[DFT (r2SCAN)] Sc4Ir5In (space group No. 123): R at λ = 450 nm = 37 %, R at λ = 550 nm = 50 %, R at λ = 633 nm = 58 %, R at λ = 650 nm = 59 %
[hybrid DFT (HSE06)] CeCrN2H (space group No. 123): calculated energy gap = 1.4 eV
[r2SCAN+U] Ca2ZnFeO6 (space group No. 148): d_NN(Fe–O) = 1.86 angstrom, d_NN(Zn–O) = 2.00 angstrom, d_NN(Ca–O) = 2.33 angstrom
[DFT (r2SCAN)] Ni4AuGa (space group No. 12): DOS at E_F with SOC = 0.96 per eV per atom
[r2SCAN+rVV10] TlBaSBr (space group No. 160): occupied S 3p band center relative to the valence band maximum = -0.93 eV, Br 4p PDOS per atom integrated over occupied states = 5.7, occupied Br 4p band center relative to the valence band maximum = -2.32 eV
[hybrid DFT (HSE06)] Rb4PdP2Se8 (space group No. 2): calculated direct gap E_g^dir = 2.30 eV, calculated electronic band gap E_g with SOC included = 2.27 eV
[DFT (r2SCAN)] Ag2Au9Ga4 (space group P-3m1): absorption cross section per unit volume of a small sphere in water from 400 to 700 nm = 24 μm²/μm³, absorption cross section per unit volume of a small sphere in water from 700 to 1350 nm = 2.2 μm²/μm³
[r2SCAN+rVV10] BaHI (space group No. 129): Ba 5p PDOS per atom integrated over occupied states = 6.0, occupied Ba 5p band center relative to the valence band maximum = -12.12 eV, H 1s PDOS per atom integrated over occupied states = 1.6, occupied H 1s band center relative to the valence band maximum = -1.12 eV, I 5p PDOS per atom integrated over occupied states = 5.7, occupied I 5p band center relative to the valence band maximum = -2.01 eV
[DFT (r2SCAN)] TaMn2 (space group No. 194): N(E_F) = 0.78 per eV per atom
[r2SCAN with spin–orbit coupling] ordered KCd0.5Zn0.5Cl3 (space group No. 148): valence-band spin splitting = 0.00 meV, VB spin-splitting coefficient α = 0.00 eV Å, energy separation of the spin-split conduction bands = 0.00 meV, spin-splitting coefficient α for conduction electrons = 0.00 eV Å
[r2SCAN+U] MnVF4 (space group No. 65): mean Mn spin magnetic moment including the spin polarization it induces = 5 μ_B, mean V spin magnetic moment including the spin polarization it induces = 3 μ_B
[DFT (r2SCAN)] CuScSe2 (space group P3m1): electron DOS effective mass = 2.3 m₀, effective density of states at the conduction band edge at 300 K = 8.6e+19 per cm³, ΔE to next CB = 1.22 eV, hole mass = 0.62 m₀, valence-band density-of-states effective mass = 1.1 m₀, valence band effective density of states N_v at 300 K = 2.8e+19 per cm³
[r2SCAN shifted to the HSE06 gap] PdGeF6 (space group No. 163): direct absorption edge (α = 1 μm⁻¹) = 4.37 eV, calculated energy difference ΔE (absorption onset minus band gap) = 0.05 eV, direct absorption edge (α = 10 μm⁻¹) = 4.61 eV, direct contribution to the absorption coefficient at 589 nm = 0.00 per μm, maximum theoretical PV efficiency for a 0.5-micrometer-thick absorber (direct absorption only) = 0.0 %
[DFT (r2SCAN)] Cu3MnSe4 (space group No. 215): V_zz at the Cu nucleus = -1.44 ×10²¹ V/m², asymmetry parameter η of the Cu EFG tensor = 0.00, magnitude of e²qQ/h at the Cu site = 7.68 MHz, highest-frequency Cu NQR line = 3.84 MHz, V_zz at the Mn nucleus = 0.00 ×10²¹ V/m², V_zz at the Se nucleus = 4.97 ×10²¹ V/m²
[r2SCAN+rVV10] K2N2Se (space group C2/c): d_NN(N–N) = 1.11 angstrom, d_NN(K–N) = 2.85 angstrom, d_NN(K–Se) = 3.36 angstrom
[r2SCAN+rVV10] CoPt2Te6 (space group C2/m): real part ε_1 of the complex permittivity for 633 nm light = 7.8, imaginary part of the dielectric constant at a wavelength of 633 nm = 19
[r2SCAN shifted to the HSE06 gap] Ag3ZnF6 (space group P21/c): long-wavelength refractive index = 2.07, high-frequency dielectric constant = 4.30, real refractive index (589 nm) = 1.74, Δn (long-wavelength limit) = 0.387, Δn at 589 nm = 0.498, direct absorption edge (α = 1 μm⁻¹) = 1.66 eV
[DFT (r2SCAN)] RhPtIn2 (space group No. 123): DOS at E_F with SOC = 0.37 per eV per atom
[r2SCAN+rVV10] C8H14Cl2Cu2N4S2 (space group No. 14): d_NN(N–H) = 1.02 angstrom, d_NN(C–H) = 1.08 angstrom, d_NN(C–N) = 1.31 angstrom, d_NN(C–S) = 1.71 angstrom, d_NN(Cu–N) = 1.98 angstrom, d_NN(H–Cl) = 2.14 angstrom
[DFT (r2SCAN)] Y4NiGe8 (space group No. 25): elastic constant C11 = 181 GPa, elastic constant C12 = 41.1 GPa, elastic constant C13 = 55.1 GPa, elastic constant C22 = 151 GPa, elastic constant C23 = 63.9 GPa, elastic constant C33 = 109 GPa
[hybrid DFT (HSE06)] Sr3MnN3 (space group P63/m): calculated energy gap = 0.0 eV
[hybrid DFT (HSE06)] AuSCl (space group No. 2): calculated direct gap E_g^dir = 1.31 eV, calculated electronic band gap E_g with SOC included = 1.06 eV, calculated direct band gap with SOC = 1.22 eV
[DFT (r2SCAN)] Sc3ZrZn8 (space group No. 156): d_NN(Zn–Zn) = 2.54 angstrom, d_NN(Sc–Zn) = 2.99 angstrom, d_NN(Zr–Zn) = 3.02 angstrom
[DFT (r2SCAN)] PtAuZn6 (space group No. 12): L* = 87, CIELAB red-green coordinate a* = 1, b* coordinate in CIELAB colour space = 9, CIE 1976 a,b chroma = 9